Computed values

- Ni2AlBi (space group Pmn21), (100) surface, 7.9 Å film: RPBE (remark: doubtful: it includes the strain energy of another functional's geometry) surface energy 0.83 J/m²
- Bi2Te3, S at the Te position (S_Te) (6-fold site) in a sheet, 1 of 21 replaced: optB86b-vdW (remark: doubtful: it includes the strain energy of another functional's geometry) substitution energy -0.35 eV
- CaS (space group R-3m, No. 166), As at the S position (As_S), +1.2% biaxial strain in the (111) plane, 1/16 doping: PBE lattice constant a 4.086 Å, lattice constant c 9.841 Å, mean distance from the doped site to its 6 nearest neighbours 2.938 Å, change in volume per atom 0.146 %
- Cd6SSe5 (space group Cm, No. 8), Br at the Se position (Br_Se) (site 4 of 5), 1 of 15 replaced: PBE+D4 (remark: doubtful: it includes the strain energy of another functional's geometry) substitution energy 0.37 eV
- CsCl-type MgRh (110) (space group Pm-3m, No. 221), 4.4 Å thick layer: rVV10 work function 4.06 eV
- 3R-NbS2 (space group R3m, No. 160), ultrathin sheet, 2 layers thick: optB88-vdW cleavage energy 0.55 J/m²
- TaTiC2 (110) (space group P4/mmm, No. 123), 8.8 Å thick layer: revPBE density of states within about 0.2 eV of the Fermi level 0.242 states/eV per atom
- VNbO4 (space group I-4m2, No. 119): PBE net magnetic moment 0.31 μB per atom
- NbWCN (space group Pmma): rSCAN density of states within about 0.4 eV of the Fermi level 0.217 states/eV per atom
- B2 TiZn (space group Pm-3m, No. 221), neutral Zn vacancy (V_Zn), supercell size: 32 atoms: PBEsol (remark: doubtful: the moment doesn't fit the electron count, so bands are partly filled on this k-mesh) net spin moment of the cell 0.531 μB, largest spin moment on one atom 0.029 μB
- fcc La (001), 15.3 Å thick layer: CHGNet 0.3.0 (machine-learned potential) surface energy 0.54 J/m²
- WTiSi2 (010) (space group P-6m2, No. 187), 5.9 Å thick layer: LDA density of states within about 0.2 eV of the Fermi level 0.917 states/eV per atom